First-principles data

When Cu2Ag (P4/nmm) is calculated with r2SCAN, the atomic volume is 14.0 Å³ per atom.

When Ti4GaSn (C2/m, No. 12) is calculated with PBEsol, the density of states within about 0.2 eV of the Fermi energy is 0.720 states/eV per atom, the G_Hill is 63.66 GPa, the Young's modulus (Voigt–Reuss–Hill average) is 163.6 GPa, the ħω_p (directional average) is 3.283 eV, the direction-averaged ρλ is 16.81 10⁻¹⁶ Ω m² and the isotropic Poisson ratio (VRH) is 0.285.

We ran HISS on NaGaH4 (F-43m, No. 216) and found that its lowest q = 0 optical phonon frequency ν_opt (minus sign if imaginary) is -402.9 cm^-1.

When Zn2Sn2AsSb3 (C2, No. 5) is calculated with LDA, the atomic volume is 28.8 Å³ per atom.

We ran r2SCAN on MgSn2P2 (Cmc2_1, No. 36) and found that its compression modulus is 31 GPa.

When KNbS2 (P-6m2, No. 187) is calculated with PET-MAD-S 1.6 (machine-learned potential), the lowest q = 0 optical phonon frequency ν_opt (minus sign if imaginary) is 116.5 cm^-1, the direction-averaged lattice contribution to the thermal conductivity at 300 K is 14.19 W/m·K, the 300 K lattice thermal conductivity (LTC) transverse to the c axis is 17.89 W/m·K, the κph ∥ c at 300 K is 6.789 W/m·K and the average κL at 300 K (isotopically pure) is 14.47 W/m·K.

We ran PET-MAD-S 1.6 (machine-learned potential) on AlIn3N2PAs (P1, No. 1) (-1% uniaxial strain along [001]) and found that its lowest q = 0 optical phonon frequency ν_opt (minus sign if imaginary) is 83.75 cm^-1.

We ran EAM (force field) on ZrAuCuAl (F-43m, No. 216) and found that its lowest q = 0 optical phonon frequency ν_opt (minus sign if imaginary) is 115.9 cm^-1.